Simulation summary

Q: What does a mean-field microkinetic model on RPBE//rev-vdW-DF2 (worse than guessing on published processes) give for an AB-type thermal ALD process for Ir on Ir(211) (A = Ir(cod)Cp, B = CH3OH) (doses: 10 Pa for 2 s then 100 Pa for 10 s, with 5 s purges, cod: 1,5-cyclooctadiene) (remark: this model missed its lab check; every site acts as a step edge in the model; the model has no sink for the precursor's carbon, so any that stays limits growth; no growth of Ir, with solid C favoured; that may be false, as this functional puts deposition too far uphill; not yet steady)?
A: The net growth per cycle (GPC) of Ir at 300 °C is 0.015 atoms/nm².